Simulation summary

Ba3Bi2WO9 in P-3c1; r2SCAN shifted to the HSE06 gap + SOC; refractive index at long wavelengths: 2.38; electronic permittivity: 5.64; refractive index at 589 nm: 2.67; birefringence at long wavelengths: 0.048; birefringence at 589 nm: 0.088; onset of direct absorption at 1 per μm: 2.07 eV
CsRb2NpBr6 in P21/c; r2SCAN+U; mean Bader charge (Cs): 0.86 e; mean Bader charge (Rb): 0.87 e; mean Bader charge (Np): 2.00 e; mean Bader charge (Br): -0.77 e
LiAg2PbF8 in P1; r2SCAN; formation energy: -1.9 eV per atom
Mo5Sb4 in I4/m; r2SCAN; mean Bader basin volume (Mo): 16.4 Å³; mean Bader basin volume (Sb): 24.0 Å³
Y3NiIn3Ge2 in P-62m; r2SCAN; states at the Fermi level per eV per atom of its element (Y 4d): 0.66; states at the Fermi level per eV per atom of its element (Ni 3d): 0.79; states at the Fermi level per eV per atom of its element (In 5s): 0.071; states at the Fermi level per eV per atom of its element (In 5p): 0.24; states at the Fermi level per eV per atom of its element (Ge 4s): 0.042; states at the Fermi level per eV per atom of its element (Ge 4p): 0.21
Ni4Cu in Immm; r2SCAN; mean Bader charge (Ni): -0.01 e; mean Bader charge (Cu): 0.02 e
MnAlSiO5 in Pnnm; r2SCAN+U; nearest neighbours (Si–O): 1.62 Å; nearest neighbours (Al–O): 1.80 Å; nearest neighbours (Mn–O): 1.87 Å
CeZr2F11 in Ibam; r2SCAN+U; site moments (Ce): 0.95 μB
Ti4V2Ga3C3 in C2/c; r2SCAN; states at the Fermi level: 0.44 per eV per atom
PmBr2F in R3m; r2SCAN+rVV10 shifted to the HSE06 gap; refractive index at long wavelengths: 1.90; electronic permittivity: 3.61; refractive index at 589 nm: 1.94; birefringence at long wavelengths: 0.010; birefringence at 589 nm: 0.011; Abbe number: 32
Rh3Zn2In2 in C2/m; r2SCAN; plasma frequency: 5.09 eV; rms Fermi velocity: 6.15 ×10⁵ m/s; resistivity times mean free path: 12.4 ×10⁻¹⁶ Ω m²; lowest plasma frequency: 3.90 eV; highest plasma frequency: 5.78 eV; resistivity times mean free path along best axis: 10.6 ×10⁻¹⁶ Ω m²
BaPdAs2 in Cmcm; r2SCAN; mean Bader basin volume (Ba): 25.8 Å³; mean Bader basin volume (Pd): 19.8 Å³; mean Bader basin volume (As): 24.5 Å³